With PBEsol on r2SCAN geometries, we obtain for the Pt_N defect in hexagonal tantalum(III) nitride (TaN) (space group P-6m2) (chemical potentials bounded by the elemental phases or spontaneous vacancy formation, competing compounds not considered) (remark: not checked against measurements) a dissolution energy of Pt from bulk Pt (Ta-rich) of 7.54 eV and a dissolution energy of Pt from bulk Pt (N-rich) of 10.20 eV. With RPBE//rev-vdW-DF2, we obtain for the surface reaction CH3CH2OH_ads → CH2CH2OH_ads + H_ads on Ru(0001) with 5.9 × 10¹⁴ cm⁻² of preadsorbed Cl (surface cell area 1.02 nm²) (remark: not checked against measurements) a reaction energy relative to isolated adsorbed species, without coadsorbate interactions of 0.75 eV. With r2SCAN+rVV10, we obtain for the band of the O-H stretch of hydrogen-bonded OH bonded to Ga and In (the lower in wavenumber of 2 such; one mode per cell) at the reacting site before the step O-H* + O-SiH2(NEt2)* → (O)2SiH2* + HNEt2 (earlier: SiH2(NEt2)2 binds at O-H and loses NEt2 as HNEt2) on amorphous InGaZnO4 with 6.9 OH per nm² (1.2 nm² cell) (remark: such values missed their lab check in r2SCAN+rVV10; one small patch, and a learned potential made the glass; rough for a hydrogen-bonded group) a Morse estimate of the anharmonic vibrational wave number of 2969 cm⁻¹. Calculations on a bilayer of boron phosphide on WSSe (S-W-Se from the bottom) sliding from AbA Bc to AbA Ca stacking (stacking listed bottom to top, anions in uppercase, layers strained to a common in-plane lattice constant) with r2SCAN+rVV10 (remark: not checked against measurements) yield a unit cell length a of 3.217 Å, a biaxial strain of the WSSe (S-W-Se from the bottom) layer of -0.62 %, a magnitude of the vacuum-level difference across a freestanding WSSe layer on this lattice of 0.722 V, a biaxial strain of the boron phosphide layer of 0.56 % and an interlayer binding energy (in AbA Bc stacking) of 20.20 meV/Å².